Computed values

MoP4 (space group C2/c), (001) slab, 10.8 Å slab
functional: SevenNet-l3i5 (machine-learned potential)
γ_surf: 0.81 J/m^2